crystal  space group  case  method  remark  result
dissociative ionization channel e⁻ + Co(SiCl3)(CO)2 → Co(SiCl3)(CO)⁺ + CO + 2e⁻ (gas phase, rearranged cation)  -  -  B2GP-PLYP-D3(BJ)//ωB97X-D3(BJ)  not checked against measurements; a ground state's spin is unsure; spin-contaminated  thermochemical threshold E_th(0 K) 8.63 eV
AlN(10-10), with one NH2 on each top Al and one H on each top N  -  band of the bend of NH bonded to three Al (2 modes per cell) at the reacting site after the step N-H* + Hf(NEtMe)4 → N-Hf(NEtMe)3* + HNEtMe, 0.9 nm² cell  PBEsol  the product may have lower forms  intensity-weighted average harmonic wavenumber 1008 1/cm
amorphous In-Ga-Zn-O (In:Ga:Zn = 10:1:1)  -  O atom (bonded to 3 In; 3.15 Å from the defect) at an O vacancy holding two H (charge +2; as one H on metal and a hydroxyl; the missing O was bonded to 4 In; nearest metals In at 2.1 Å, In at 2.2 Å, In at 2.3 Å, In at 2.3 Å and In at 3.4 Å)  r²SCAN  not checked against measurements; a learned potential made the glass; without the cell's charged background, about 0.2 eV higher per unit of positive charge; with the core hole its sign may differ  initial-state O 1s core-level binding energy shift relative to the O average in the defect-free film 0.01 eV; initial-state contribution to the O 1s binding energy shift, referenced to the same atom with no defect present 0.13 eV
amorphous SiO2 with 4.1 OH per nm²  -  reaction [C4H10O3P]* + Mo(CO)6 → [C4H10O3P]Mo(CO)5* + CO at a full inhibitor layer of butylphosphonic acid (bound by BuPO3H2 + OH* → PC4H10O3* + H2O; 3.4 per nm²), less one molecule per cell,, 1.45 nm² cell  ωB97M-V//r2SCAN+rVV10  not checked against measurements; one patch of a glass that a learned potential made; the slab has a lower form  E(adsorbed products) − E(separated reactants) -0.22 eV
amorphous In-Zn-O with In:Zn = 1:1  -  In atom (bonded to 4 O; to 5 O without the defect; 2.29 Å from the defect) at an O vacancy (charge 0; the missing O was bonded to 4 In; nearest metals In at 1.7 Å, In at 2.2 Å, In at 2.3 Å, In at 2.6 Å and Zn at 3.1 Å)  r²SCAN  such values missed their lab check, which had only other elements; a learned potential made the glass; includes a lasting rearrangement of the glass  ¹¹⁵In C_Q 156 MHz; electric-field-gradient (EFG) asymmetry η 0.69
bare W(110) surface  -  reaction Si2Cl6 → Si2Cl3* + Cl* + Cl* + Cl* (in which further bonds part too), supercell area of 1.13 nm²  rev-vdW-DF2//r2SCAN+rVV10  not checked against measurements; other bonds change too  energy of the adsorbed products relative to the separated reactants, with surface annealing -5.58 eV
H-doped InGaZnO4 (R3m, 6.25% of O sites substituted, 3.1×10²¹ cm⁻³)  -  crystal with Ga and Zn in separate layers, periodic array of neutral dopants, site beside 1 Ga and 3 Zn, at the undoped r2SCAN lattice, no spin-orbit coupling  LAK on r2SCAN geometries  the same calculation in HSE06 missed its lab check; the Fermi level is uncertain  ε_F − ε_v 4.046 eV; optical band gap widening 2.073 eV
AlAu  P2_1/m  Al interstitial, lattice parameter β = 92 deg  PBEsol + defect scattering theory  not checked against measurements  orientationally averaged specific residual resistivity (dilute limit) 8.03 μΩ cm per at.%
Cu in place of one Rh atom 1.8 Å below the Rh(100) surface  -  -  RPBE on rescaled rev-vdW-DF2 geometries  the same calculation in rev-vdW-DF2 missed its lab check on pure metals  energy to replace one rhodium atom with copper using the elemental solids as reservoirs 0.31 eV; segregation energy E_seg with respect to the same type of site at a depth of 3.7 Å (negative if this site is favoured) -0.04 eV
amorphous Al2O3 with 7.2 F atoms/nm²  -  surface Al atom (bonded to F and 4 O, and to N of the adsorbate; 1.7 Å below the adsorbate-free surface's top heavy atom) beside intact adsorbed pyridine, adsorbate coverage of 0.90 per nm²  HSE06 ΔSCF on r2SCAN+rVV10 geometries  its lab check passed, but had no case like this; one small patch, and a learned potential made the glass; the surface is metastable, as it has a lower form  binding energy offset of the aluminum 2p3/2 photoemission peak from the substrate's own peak 0.32 eV
one Ar atom on free-standing graphene with a ten-atom hole (two fused rings) whose 8 rim atoms each carry one H  -  in its physisorption well  r2SCAN+rVV10  -  separation from the middle plane of the host sheet 2.17 Å; lateral distance d_lat to the centre of the defect 0.15 Å; AIM atomic charge q(Ar) 0.00 e; distance from the guest Ar to the nearest H atom in the sheet 3.06 Å; distance from the guest Ar to the nearest C atom in the sheet 3.75 Å; largest shift in position of a sheet atom 0.20 Å
NbAs  I4_1md  suspended 1.25 nm diameter [100]-oriented nanowire, 24-atom Nb12As12 repeat unit  RPBE on rescaled r2SCAN geometries  this method missed its lab check on elements' work functions; partly reconstructed from the ideal cut  electron work function 4.21 eV
hydroxylated monoclinic ZrO2(-111), with 4.5 bridging OH per nm²  -  surface Zr atom (bonded to 6 O, and to S of the adsorbate; 1.2 Å below the adsorbate-free surface's top heavy atom) beside reacted BuSH (split into C4H9S (on Zr) and H (on O)), coverage 0.75 per nm²  r2SCAN+rVV10  other products may be lower  shortest Zr-O bond distance 2.09 Å; maximum Zr–O bond length 2.27 Å; zirconium–sulfur bond distance to the adsorbate 2.67 Å
Ir  Fm-3m  bound vacancy–nitrogen pair, N coordination: 3 Ir, incl. E_f(vacancy), N source: N2 gas  r2SCAN+rVV10 on rescaled r2SCAN geometries  not checked against measurements  E_sol (no ZPE) 3.78 eV; solution energy including r2SCAN zero-point energy 3.79 eV
gaseous Br2  -  name: bromine  CCSD(T)//ωB97X-D3(BJ)  not checked against measurements  vertical electron affinity EA_v 1.27 eV; adiabatic electron affinity (EA_a) 2.53 eV; vertical detachment energy (VDE) of the anion 3.52 eV
gas-phase reaction Si(CH3)3(OCH3) + Si(CH3)(OSiH3)3 → Si(CH3)4 + Si(OCH3)(OSiH3)3  -  second reactant: a molecular model of a methyl; surface modeled: a low-k organosilicate  transition-state theory with Eckart tunneling on ωB97M-V//ωB97X-D3(BJ)  not checked against measurements  log10 k_HPL at 100 °C (k in cm³/molecule/s) -50.2; log10 k_HPL at 200 °C (k in cm³/molecule/s) -43.4; log10 k_HPL at 300 °C (k in cm³/molecule/s) -38.9; log10 k_HPL at 400 °C (k in cm³/molecule/s) -35.8
Al7GaN8  Cm  Ta at an interstitial site, alloy with ordered site occupancies  G₀W₀@r2SCAN + r2SCAN relaxation energies  a lower state may be missing; spin-orbit coupling matters here, and is left out; less sure for a partly filled d or f shell; an unsure finite-size correction; the host's gap may be too narrow; the guest may have taken a host atom's site; not converged with the cell's size; not checked against measurements  (+4/+5) thermodynamic transition level above the valence band edge 1.44 eV
aqueous-phase scission of the indium–oxygen bond in In(OH)F(H2O)-OIn(OH)2(H2O) (a molecular model for In2O3) by the OH⁻ ion  -  3 more waters included explicitly, 1 mol dm⁻³ etchant, proceeds by hydrolysis  ωB97M-V/SMD//B3LYP-D4  this method missed its lab check; includes the metal's uptake of water; the metal may hold too few waters; forms with a further bridge, which can be much lower, were left out  ΔE_el(separated reactants → reactant complex) -169.2 kJ mol⁻¹; relative electronic energy of the In–O cleavage transition state (separated reactants as zero) -136.7 kJ mol⁻¹; electronic energy of the exit-channel complex relative to the separated-reactant asymptote -139.7 kJ mol⁻¹
Hf on Te's site in free-standing monolayer 2H-MoTe2  -  -  HSE06  such values missed their lab check  (0/+1) thermodynamic transition level above the valence band edge 0.12 eV; donor ionization energy (0/+1) 1.44 eV; Fermi-level position of the +1/0 charge-state transition, with the vacuum level as zero -5.09 eV
MoI4 on Si-terminated Mo5Si3(110)  -  -  detailed balance with unit sticking on optB88-vdW//rev-vdW-DF2  the same calculation in rev-vdW-DF2 missed its lab check on binding energies; some starts fell apart, so it may be short-lived  log₁₀ of the desorption rate coefficient in s⁻¹ at 200 °C -18.7; log₁₀ of the desorption rate coefficient in s⁻¹ at 300 °C -12.3; log₁₀ of the desorption rate coefficient in s⁻¹ at 400 °C -7.7
amorphous InGaZn4O7 capped with amorphous Al2O3  -  O atom (bonded to 1 Al at 1.84 Å, 1 Zn at 2.04 Å and 2 In at 2.23 to 2.49 Å; 3.9 Å from the defect's centre; 0.2 Å into the amorphous InGaZn4O7 from the interface) at an O vacancy with added 2 F (charge 0; 0.9 Å into the amorphous Al2O3 from the interface) in a stack  HSE06 ΔSCF  atoms' shifts narrowly missed their lab check; one small model of the interface  ΔE_B(O 1s) relative to the same atom in the defect-free system 0.20 eV
m-HfO2  -  Fe at an interstitial site, charge +3, spin 3/2, about Ci symmetry, nucleus: O with 1 Fe at 1.84 Å and 3 Hf at 2.17 to 2.23 Å, 1.84 Å from the atom with the most spin, mean of 2 alike  r2SCAN on HSE06 geometries  -  ¹⁷O quadrupolar coupling constant C_Q -3.90 MHz; N↑ − N↓ in the atom's Voronoi cell 0.023 electrons
gaseous IrCl2Br  -  name: bromodichloroiridium  B2GP-PLYP-D3(BJ)//ωB97X-D3(BJ)  not checked against measurements  vertical IP 9.37 eV; vertical electron affinity EA_v 3.13 eV
low-density amorphous InGaZnO4 (5.53 g/cm³)  -  H atom (of a hydroxyl; nearest O at 0.974 and 2.00 Å; its O has Zn at 1.96 Å (which has 5 O), Zn at 2.11 Å (5 O), In at 2.26 Å (5 O)) at interstitial H (charge +1; as a hydroxyl; nearest metals Zn at 2.3 Å, Zn at 2.4 Å, In at 2.5 Å, Ga at 2.7 Å and Ga at 3.4 Å)  r²SCAN  such values missed their lab check, which had only other elements; a learned potential made the glass  C_Q(²H) 0.272 MHz; electric-field-gradient (EFG) asymmetry η 0.03